Mg2Sc3Ni2 in Cmmm, (110) surface, 3.6 Å film | DFT (PBEsol) | average nearest-neighbour interatomic distance: 2.588 Å | slab thickness between the outermost nuclei: 2.917 Å | shortest nearest-neighbor distance: 2.444 Å
tetragonal LiTlSe₂ (lithium thallium selenide) in I4̄2d, (110) surface, film thickness 10.5 Å | HSE06 hybrid DFT | average nearest-neighbour interatomic distance: 2.542 Å | slab thickness between the outermost nuclei: 9.070 Å | shortest nearest-neighbor distance: 2.473 Å
cubic Ca₂Rh₆B (calcium rhodium boride) in Fm3̄m, (111) surface, film thickness 4.7 Å | r2SCAN meta-GGA | average nearest-neighbour interatomic distance: 2.285 Å | slab thickness between the outermost nuclei: 3.593 Å | shortest nearest-neighbor distance: 2.081 Å